Calculated properties

1. amorphous SiO2 with 4.1 OH per nm², etch step (*O)3Si(OH) + SF4(g) → (*O)3SiF + SF3(OH)(g) (SF4 replacing OH), at a site where one Si atom starts bonded to O at 1.59, O at 1.61, O at 1.64, O at 1.65 Å, 1.45 nm² cell: r²SCAN+rVV10 (remark: one patch of a glass that a learned potential made; one site of one small amorphous model; the surface is metastable, as it has a lower form) zero-point correction to the activation barrier (from the adsorbed state) 0.00 eV, zero-point correction to the transition-state energy (relative to the separated reactants) 0.02 eV, zero-point correction to the adsorption energy before reaction 0.02 eV, zero-point correction to the reaction energy (from the separated reactants to the separated products) 0.01 eV
2. clean Si(001)-2x1 with its in-plane lattice constant changed by −3.0%, reaction GeH4(g) → GeH3* + H* (dissociative adsorption) at the two atoms of one dimer (bare Si and bare Si), cell cross-section 2.22 nm² parallel to the surface: r²SCAN+rVV10 zero-point correction to the activation barrier (from the adsorbed state) -0.02 eV, zero-point correction to the transition-state energy (relative to the separated reactants) 0.00 eV, zero-point correction to the adsorption energy before reaction 0.03 eV, zero-point correction to the reaction energy (from the separated reactants to the product) 0.06 eV